Computed values

* 2H-MoS2 in P63/mmc, C on S's site next to Ti on Mo's site, 2H polytype, at the measured lattice, charge 0, Cs symmetry, local vibrational mode: the 3rd highest of 3: r2SCAN (remark: may lie within the host's longitudinal optical band) fractional contribution of the defect's carbon atom to the kinetic energy of the mode 0.58, kinetic energy distribution (KED) fraction for one titanium atom 2.06 Å from the defect's carbon 0.16, fractional contribution to the kinetic energy of the mode from one sulfur atom located 2.01 Å from the defect carbon 0.07, kinetic energy distribution (KED) fraction for one molybdenum atom 1.99 Å from the defect's carbon 0.06, kinetic energy distribution (KED) fraction for one molybdenum atom 2.00 Å from the defect's carbon 0.05, angle of the mode eigenvector to the crystallographic c axis at the defect's carbon atom 17 degrees
* cubic gallium phosphide, pair made of a N-for-P substitution and a H interstitial (N_P–H_i), charge 0, C3v symmetry, local vibrational mode: the highest of 4, mainly a stretch of N-H: r2SCAN fractional contribution of the defect's hydrogen atom to the kinetic energy of the mode 0.93, fractional contribution of the defect's nitrogen atom to the kinetic energy of the mode 0.07, angle of the mode eigenvector to a ⟨111⟩ axis at the defect's hydrogen atom 0 degrees